DFT results

Calculations on *CH₃CH₂CH₂ → *CH₃CHCH₂ + *H on the N/Ti-terminated TiN(100) facet with RPBE//rev-vdW-DF2 (remark: not checked against measurements) yield a reaction energy relative to isolated adsorbed species, without coadsorbate interactions of 0.83 eV.
With ωB97M-V/SMD//B3LYP-D4, we obtain for Si–Ge bond cleavage in Si(OH)₃-GeH₃ (a cluster model of SiGe) by HF in aqueous solution (3 further explicit waters, etchant at 1 mol/L, associative path) (remark: this method missed its lab check; in ωB97M-V/SMD it lies below a neighboring minimum, so is no barrier from that side) a free energy of the H-transfer transition state TS3 relative to the isolated reactants at 25 °C of 27.2 kJ/mol.